Calculated properties

[r²SCAN] NaTbS2 [R-3m], (11-20) surface, 4.0 Å film: EA = 3.4 eV
[r²SCAN] MgIrGe [P4/nmm], (100) facet, 12.2 Å film: mean distance to the closest neighbouring atom = 2.533 Å, vertical distance between the film's topmost and bottommost nuclei = 11.11 Å, minimum distance between any two atoms = 2.390 Å